DFT results

crystal; symmetry; case; method; remark; result
Cd₆HgSe₃Te₄; Imm2, orthorhombic; -; GGA-PBEsol; -; calculated gap between the highest occupied and lowest unoccupied levels 0.193 eV
CuSi₂P₃; Cc, monoclinic; Se_P (site 2 of 3), 1 of 18 replaced; GGA-PBEsol; -; calculated gap between the highest occupied and lowest unoccupied levels 0.000 eV
ordered Ge₂.₅Si₄.₅C; Pm, monoclinic; In_Si (site 4 of 9), 1 of 18 replaced; GGA-PBEsol; -; calculated gap between the highest occupied and lowest unoccupied levels 0.000 eV
MgPb₂SSe₂; P3m1, trigonal; neutral Pb_S, supercell of 24 atoms; MS-B86bl; doubtful: the moment doesn't fit the electron count, so bands are partly filled on this k-mesh; calculated gap between the highest occupied and lowest unoccupied levels 0.000 eV
MgB₂C₂; Pnnm, orthorhombic; neutral V_C, supercell of 60 atoms; LC-ωPBE; -; calculated gap between the highest occupied and lowest unoccupied levels 3.896 eV
BeB₂C₂; Pmmn, orthorhombic; neutral V_C (site 2 of 3), supercell of 40 atoms; GGA-PBEsol; -; calculated gap between the highest occupied and lowest unoccupied levels 0.000 eV
In₃GaP₂Sb₂; P1, triclinic; Sn_Sb (site 2 of 2), 1 of 8 replaced; r²SCAN; -; calculated gap between the highest occupied and lowest unoccupied levels 0.000 eV
HgZn3Se2Te2; P3m1; In substituting for Zn (next to 4 Se), 1 in 12; HSE06; -; calculated gap between the highest occupied and lowest unoccupied levels 0.000 eV
CsKAs2P; Fmmm; Pb substituting for As, 1 in 12; r²SCAN; -; calculated gap between the highest occupied and lowest unoccupied levels 0.069 eV
Sc2Cu2Hf2AsS7; Pmc21; far pair; MS0; -; calculated gap between the highest occupied and lowest unoccupied levels 0.000 eV
Mg₃Nb₆O₁₁; P3̄m1, trigonal; Sc_Mg (4-fold site), 1 of 6 replaced; LDA; -; calculated gap between the highest occupied and lowest unoccupied levels 0.000 eV
Rb₂CuAuCl₂Br₄; I4/mmm, tetragonal; Se_Br, 1 of 12 replaced; DSH; -; "calculated gap between the highest occupied and lowest unoccupied levels 0.000 eV; total spin magnetic moment of the cell 1 μ_B; highest spin moment of any atom 0.822 μ_B"